DFT results

r2SCAN+rVV10 gives the (010) surface of Sc2TiRu3Si3 (Amm2) (11.6 Å film) a density of states within about 0.2 eV of the Fermi level of 0.556 states/eV per atom.
r2SCAN predicts that a substitutional Pb impurity at the Co site (PbCo) in L21 NbCo₂Al (1 in 16) has a density of states within about 0.4 eV of the Fermi level of 0.236 states/eV per atom, a spin polarisation near the Fermi level of 61.01 %, a net spin moment of the cell of 16.99 μB and a largest spin moment on one atom of 1.317 μB.
TM gives tetragonal CoNi₄(1 1 0) surface (I4/m) (7.8 Å film) a calculated band gap of 0.00 eV.
r2SCAN predicts that a neutral vacant Sn site (VSn) in monoclinic ordered Sn₀.₂₅Si₀.₇₅ (Cm) (40-atom cell, Sn-rich) has a defect formation energy of 2.31 eV.
LDA predicts that neutral Mo on the Cu site (MoCu) (next to 9 Al and 3 W) in trigonal WMoCu₂Al₈ (P312) (36-atom cell, from the pure elements) (remark: doubtful: it includes the strain energy of another functional's geometry) has a defect formation energy of -1.54 eV.
PBEsol+DMFT predicts that Ta2CrFe (Fm-3m) has a largest lasting moment of a d shell in the paramagnet of 0.237 μB and a largest instantaneous moment of a d shell of 1.764 μB.
SevenNet-0 (machine-learned potential) gives NaBaScSi2O7 (P21/m) an energy of formation of -2.99 eV/atom.
PBEsol predicts that a film, in (112̄0) orientation, of RbScS₂ (about 10 Å thick, with Na for the outermost Rb) has an ionization energy of 4.81 eV.
HSE06 gives Hf5Si4 (P41212) (remark: doubtful: it includes the strain energy of another functional's geometry) an energy of formation of -0.86 eV/atom.
PET-MAD-S 1.6 (machine-learned potential) predicts that a neutral vacant Sc site (VSc) in tetragonal YScAgCu (P4mm) (32-atom cell, from the pure elements) has a defect formation energy of 1.16 eV.
PBEsol gives tetragonal Cs₂UO₄(1 0 0) surface (I4/mmm) (8.7 Å film) a surface energy of 0.48 J/m2.
BEEF-vdW gives monoclinic BaLa₅Sb₆(0 1 0) surface (C2/m) (20.8 Å film) (remark: doubtful: the cells may differ in a second way, such as a distortion that only some of them made, so their differences needn't come from the stated change) a work function of 3.74 eV.
PBEsol gives inverse Heusler Fe₂CoAl a lowest optical phonon at the zone centre (negative if imaginary) of 241.2 cm⁻¹.
PBEsol gives orthorhombic Ba₂PbF₆(1 0 0) surface (Immm) (8.6 Å film) an electron affinity of 0.82 eV.
HISS predicts that trigonal NiAgCu₄(101̄0) surface (P3̄m1) (9.0 Å film) has a calculated band gap of 0.00 eV.
MACE-MPA-0 (machine-learned potential) gives a substitutional W impurity at the Mo site (WMo) (site 2 of 3) in trigonal TiMo₃Ga₂C₂ (P3m1) (1 in 12) a substitution energy of 0.34 eV.
PBEsol gives monoclinic AgAuS₂ (C2/m) a lowest optical phonon at the zone centre (negative if imaginary) of 39.71 cm⁻¹.
PBEsol gives a neutral Si vacancy (5-fold site) in La2Pt4CuSi3 (C222) (40-atom cell) a mean outward shift of the defect site's first shell of neighbours of 0.039 Å and a largest shift of a host atom of 0.391 Å.
HSE06 predicts that a (0001) film of Co (about 15 Å thick, with Cu for the outermost Co) has a density of states within about 0.2 eV of the Fermi level of 0.212 states/eV per atom and a largest spin moment on one atom of 2.132 μB.
r2SCAN+rVV10 predicts that the (110) surface of TaRuFeAl (F-43m) (8.5 Å film) has a work function of 4.83 eV.
PBEsol+DMFT predicts that Sc2NiAl (P4/mmm) has a calculated band gap of 0.00 eV.
HSE06 predicts that rhombohedral BaOsF₆(112̄0) surface (R3̄) (7.5 Å film) (remark: doubtful: it includes the strain energy of another functional's geometry) has a surface energy of 0.16 J/m2.
BLYP predicts that a substitutional Au impurity at the Mg site (AuMg) (next to 2 S and 4 Se) in tetragonal ordered MgS₀.₈Se₀.₂ (I4/mmm) (1 in 25) (remark: doubtful: the moment doesn't fit the electron count, so bands are partly filled on this k-mesh) has a net spin moment of the cell of 0.778 μB and a largest spin moment on one atom of 0.203 μB.
r2SCAN predicts that tetragonal CaIr₂Zn₄(1 0 1) surface (I4/mmm) (4.1 Å film) has a work function of 4.57 eV.
r2SCAN predicts that neutral Zr on the Cu site (ZrCu) in trigonal Zr₃CuAl₃Si₂ (P31m) (54-atom cell, from the pure elements) has a defect formation energy of 3.49 eV.
BLYP predicts that the (11-20) surface of KCuTe (P63/mmc) (11.0 Å film) has an electron affinity of 2.45 eV.
PET-OMAD-S (machine-learned potential) predicts that monoclinic CdBiS₂Cl(0 1 0) surface (C2/m) (7.9 Å film) has a surface energy of 0.32 J/m2.
r2SCAN gives a film, in (112̄0) orientation, of ordered YAs₀.₅Sb₀.₅ (about 8 Å thick (on the ordered crystal's own axes), with Lu for the outermost Y) an electron affinity of 4.11 eV.
r2SCAN predicts that hexagonal Fe₂Si(101̄0) surface (P6̄2m) (22.2 Å film) has a surface energy of 2.26 J/m2.
PBEsol gives monoclinic La₃Au₂Si₄(0 0 1) surface (C2/m) (8.3 Å film) a density of states within about 0.2 eV of the Fermi level of 0.719 states/eV per atom.
r2SCAN+SOC predicts that a neutral Sr vacancy in SrLa2Ag (P4mm) (32-atom cell, from the pure elements) has a defect formation energy of 1.18 eV.
PBEsol predicts that tetragonal ScZrSi(1 0 0) surface (P4/nmm) (4.0 Å film) has a work function of 3.21 eV.